## cubic GeNi7 in Fm-3m, (110) facet
DFT-r2SCAN results
surface energy: 2.28 J/m²

## rhombohedral Au5Cu9 in R-3m, (0001) facet
DFT-r2SCAN results
surface energy: 0.96 J/m²

## Pt2Ge3 in Pnma, (001) surface
DFT-r2SCAN results
surface energy: 1.10 J/m²

## tetragonal Ge3La6N2 in I4/mmm, (001) facet
DFT-r2SCAN results
surface energy: 0.54 J/m²

## tetragonal Sc8Te in I4/mmm, (310) facet
DFT-r2SCAN results
surface energy: 1.08 J/m²

## tetragonal AgAl3As2Te2 in P-4m2, (001) facet
r²SCAN+rVV10 results
remark: may be polar
surface energy: 0.98 J/m²

## hexagonal InMg2 in P-62m, (30-32) facet
DFT-r2SCAN results
surface energy: 0.64 J/m²

## monoclinic B2MgO4 in P21/c, (100) facet
DFT-r2SCAN results
surface energy: 1.03 J/m²

## BiCuPtS3 in P212121, (001) surface
r²SCAN+rVV10 results
surface energy: 0.53 J/m²

## Ba8La15RhO32 in R-3m, (02-21) surface
DFT-r2SCAN results
surface energy: 0.93 J/m²

## ZnInSbSe in R3m, (11-26) surface
r²SCAN+rVV10 results
surface energy: 0.48 J/m²

## orthorhombic CaFe2O4 in Pnma, (100) facet
r²SCAN+U+rVV10 results
surface energy: 1.53 J/m²